First-principles data

formula; symmetry; functional; min. optical phonon freq. at Γ (DFT-r2SCAN, neg. if imag.) [cm^-1]; ω_max(Γ) (r2SCAN, no LO-TO splitting) [cm^-1]; lowest r2SCAN phonon frequency at zone-boundary points q = G/2 (negative if imaginary) [cm^-1]; frequency of the most unstable phonon mode from r2SCAN (negative, or 0 if all modes are stable) [cm^-1]; highest frequency in the r²SCAN phonon dispersion [cm^-1]; wavenumber of the octahedral tilting mode at the r2SCAN level (negative when imaginary) [cm^-1]
Cs2LiLuI6; Fm-3m; r²SCAN, harmonic; -11; 167; -9; -11; 196; -11